NiSb₂ (No. 205) | PBEsol | electronic density of states near the Fermi level (within about 0.4 eV) 0.368 states/eV per atom
Ta₂VO₆(0 1 0) surface (No. 12), thickness t = 3.7 Å | r²SCAN | total magnetic moment per atom 0.33 μB per atom
Hf₄ZrCu (No. 123), Ta(Zr) center, 1 out of 4 | AM05 | electronic density of states near the Fermi level (within about 0.4 eV) 1.056 states/eV per atom
PdAu₄Ag₄ (No. 139) | vdW-DF3-opt1 | electronic density of states near the Fermi level (within about 0.4 eV) 0.256 states/eV per atom
LiBaBi(1 0 0) surface (No. 129), thickness t = 14.9 Å | TASK | VBM depth below vacuum 2.52 eV
SrAgO₂ (No. 123), N(O) center, 1 out of 16 | r²SCAN | electronic density of states near the Fermi level (within about 0.4 eV) 0.296 states/eV per atom
IrPt₄Ni₅ (No. 123) | PET-OMat-S (machine-learned potential) | heat of formation -0.07 eV/atom
YAgSnTe₃(0 0 1) surface (No. 11), thickness t = 9.4 Å | HSE06 | avg. NN distance rNN 2.955 Å | slab thickness between the outermost nuclei 7.291 Å | shortest interatomic distance 2.781 Å
Hg4S3Te (Pmn21) | r2SCAN+D3(BJ) (remark: doubtful: it includes the strain energy of another functional's geometry) | heat of formation -0.20 eV/atom
HfTi₃C₂N₂ (No. 166) | PBEsol+DMFT | largest long-lived d-shell local moment in the paramagnetic state 0.108 μB | largest instantaneous d-electron local moment 1.470 μB
Rb₃OI (No. 194), v(Rb)⁰ center, 30-atom host supercell | PBEsol+SOC | total spin magnetic moment of the cell 1 μB | highest spin moment of any atom 0.240 μB | maximum absolute m_orb over all atomic sites 0.006 μB
Ag4TeO4S (P213) | MS1 (remark: doubtful: it includes the strain energy of another functional's geometry) | heat of formation -0.69 eV/atom